Calculated properties

At the HSE12s+SOC level, Ge2 Lu2 Zn1 (No. 71) shows a D(E) averaged from about 0.2 eV below to about 0.2 eV above EF of 0.525 states/eV per atom. According to DFT (PBEsol), Ba2 Ni1 O6 U1 (No. 225) has a Debye temperature ΘD from the average sound velocity of 368.1 K. At the HSE06+D3 level, C3H12AlN (No. 160) (at a pressure of 1 GPa) shows a cell volume per atom of 8.6 A^3/atom. At the r2SCAN meta-GGA level, NbCo3Al2 (P4/mmm) shows a D(E) averaged from about 0.2 eV below to about 0.2 eV above EF of 0.459 states/eV per atom. According to v2-sregTM, NaFeAs2O6 (R3) (remark: not the ground state) has a maximum spin magnetic moment on a single atom of 3.990 μB. According to DFT-LDA, an isolated sheet of Ag1 F1 has a workfunction of 7.92 eV. According to HSE06 hybrid DFT, Mo2 Nb2 Ta1 W6 (No. 8) (biaxially strained by -3% in the (100) plane) has a D(E) averaged from about 0.4 eV below to about 0.4 eV above EF of 0.352 states/eV per atom, a strain energy of 48.66 meV/atom and a half-trace of the in-plane stress tensor (compression negative) of -16.15 GPa. At the HSE06 hybrid DFT level, Al4GeO4 (Cmc21) shows a cell volume per atom of 15.6 A^3/atom. At the HSE06 hybrid DFT level, Ir2 La1 Zr2 (No. 139) shows a calculated bandgap energy of 0.00 eV. According to DFT (PBEsol), Fr3YLu2S6 (C2/m) (at 2 GPa) has a cell volume per atom of 26.8 A^3/atom. At the PET-OMat-S (machine-learned potential) level, Nb1 Zn4 (No. 166) shows a min. optical phonon freq. at Γ (imag. as negative) of 32.16 cm^-1. At the DFT (PBEsol) level, Mn6 N1 (No. 162) shows an E_form of -0.21 eV atom⁻¹.